alpha-Al₂O₃, osmium at the aluminum position (Os_Al), M_tot = 1 μ_B at q = 0, M_tot = 0 μ_B at q = -1
functional: HISS
remark: such values missed their lab check
vertical emission energy if radiative (electron capture at charge 0): 2.68 eV
vertical photoionization energy (electron release from charge -1): 5.01 eV
vertical emission energy if radiative (hole capture at charge -1): 4.44 eV
vertical photoionization energy (hole release from charge 0): 6.77 eV

4H-SiC in P6₃mc, beryllium at the carbon position (Be_C), C_k site, net magnetic moment 2 μB when the charge is 0 and 1 μB when it is -1
functional: r2SCAN
remark: the same atoms are lower as another defect; the spin is unsure; such energies were too low in their lab check
vertical emission energy if radiative (electron capture at charge 0): 0.89 eV
vertical photoionization energy (electron release from charge -1): 1.70 eV
vertical emission energy if radiative (hole capture at charge -1): 0.90 eV
vertical photoionization energy (hole release from charge 0): 1.72 eV